With HSE06+D3(BJ), we obtain for Y4Sb2S3 [P-3m1] a c33 of 61.87 GPa, a c44 of 15.33 GPa, a Poisson's ratio (Voigt–Reuss–Hill average) of 0.298, a polycrystalline P-wave velocity of 3.957 km s⁻¹, a transverse elastic wave velocity in the polycrystal of 2.122 km s⁻¹ and a Debye temperature from elastic constants of 238.3 K.
With PBEsol, we obtain for Zr2InZn6 intermetallic [P6/mmm] a c33 of 107.6 GPa, a c44 of 52.77 GPa, a Poisson's ratio (Voigt–Reuss–Hill average) of 0.301, a polycrystalline P-wave velocity of 4.556 km s⁻¹, a transverse elastic wave velocity in the polycrystal of 2.431 km s⁻¹ and a Debye temperature from elastic constants of 315.0 K.
Calculations on Au2Cu2SnSb (gold copper tin antimonide) [I4mm] with PBEsol yield a c33 of 166.2 GPa, a c44 of 29.80 GPa, a Poisson's ratio (Voigt–Reuss–Hill average) of 0.372, a polycrystalline P-wave velocity of 3.583 km s⁻¹, a transverse elastic wave velocity in the polycrystal of 1.619 km s⁻¹ and a Debye temperature from elastic constants of 207.3 K.
Calculations on GaAlPAs [R3m] with r2SCAN yield a c33 of 166.6 GPa, a c44 of 44.66 GPa, a Poisson's ratio (Voigt–Reuss–Hill average) of 0.245, an empirically predicted hardness H_V of 7.546 GPa, a polycrystalline P-wave velocity of 6.156 km s⁻¹ and a transverse elastic wave velocity in the polycrystal of 3.579 km s⁻¹.
With PBEsol, we obtain for AuCuSn intermetallic [I4/mmm] a c33 of 179.1 GPa, a c44 of 35.58 GPa, a Poisson's ratio (Voigt–Reuss–Hill average) of 0.358, a polycrystalline P-wave velocity of 3.618 km s⁻¹, a transverse elastic wave velocity in the polycrystal of 1.701 km s⁻¹ and a Debye temperature from elastic constants of 218.5 K.
Calculations on RbScS2O8 [P-3m1] with LDA yield a c33 of 34.58 GPa, a c44 of 16.71 GPa, a Poisson's ratio (Voigt–Reuss–Hill average) of 0.403, a polycrystalline P-wave velocity of 4.089 km s⁻¹, a transverse elastic wave velocity in the polycrystal of 1.649 km s⁻¹ and a Debye temperature from elastic constants of 226.3 K.
With HSE06, we obtain for V3Re5 [P4/mmm] a c33 of 598.6 GPa, a c44 of 177.0 GPa, a Poisson's ratio (Voigt–Reuss–Hill average) of 0.271, a polycrystalline P-wave velocity of 6.033 km s⁻¹, a transverse elastic wave velocity in the polycrystal of 3.379 km s⁻¹ and a Debye temperature from elastic constants of 466.0 K.
With PBEsol, we obtain for TiTa2Ru3 intermetallic [P4/mmm] a c33 of 348.9 GPa, a c44 of 90.29 GPa, a Poisson's ratio (Voigt–Reuss–Hill average) of 0.344, a polycrystalline P-wave velocity of 5.377 km s⁻¹, a transverse elastic wave velocity in the polycrystal of 2.623 km s⁻¹ and a Debye temperature from elastic constants of 355.6 K.
Calculations on TiRhGe (titanium rhodium germanide) [P-62m] with PBEsol yield a c33 of 245.5 GPa, a c44 of 80.13 GPa, a Poisson's ratio (Voigt–Reuss–Hill average) of 0.335, a polycrystalline P-wave velocity of 5.888 km s⁻¹, a transverse elastic wave velocity in the polycrystal of 2.934 km s⁻¹ and a Debye temperature from elastic constants of 399.1 K.
With HSE06, we obtain for Ti2NP [P63/mmc] a c33 of 434.4 GPa, a c44 of 193.8 GPa, a Poisson's ratio (Voigt–Reuss–Hill average) of 0.230, a polycrystalline P-wave velocity of 9.188 km s⁻¹, a transverse elastic wave velocity in the polycrystal of 5.444 km s⁻¹ and a Debye temperature from elastic constants of 786.3 K.
With HSE06, we obtain for eta-Ti3N2 [R-3m] a c33 of 480.7 GPa, a c44 of 135.4 GPa, a Poisson's ratio (Voigt–Reuss–Hill average) of 0.225, a polycrystalline P-wave velocity of 9.278 km s⁻¹, a transverse elastic wave velocity in the polycrystal of 5.530 km s⁻¹ and a Debye temperature from elastic constants of 820.7 K.
With PBEsol, we obtain for CaCuP (calcium copper phosphide) [P6_3/mmc] a c33 of 100.5 GPa, a c44 of 46.29 GPa, a Poisson's ratio (Voigt–Reuss–Hill average) of 0.222, a polycrystalline P-wave velocity of 6.094 km s⁻¹, a transverse elastic wave velocity in the polycrystal of 3.641 km s⁻¹ and a Debye temperature from elastic constants of 458.7 K.